DFT results

Calculations on a Br dopant on an O site (2-fold site) in benitoite-type BaSi₄O₉ (1 in 18) with PBEsol (remark: doubtful: the cell isn't fully relaxed) yield a substitution energy of 6.9 eV.
Calculations on orthorhombic Mn₆FeCo₅ (#71) with PBEsol yield a lowest optical phonon at the zone centre (negative if imaginary) of 149.9 cm⁻¹.